Computed values

Formula	Case	Theory	Remark	d_C-Al (new bond, product) [Å]
α-AlF3(01-12) at its sixfold site	ligand transfer F* + AlCl(CH3)2 → CH3* + AlFCl(CH3), which hands CH3 to a top Al atom (originally bonded to 6 F; already with 1 CH3 in place of as many F), 1.92 nm² cell	r²SCAN+rVV10	the product has a lower form	1.95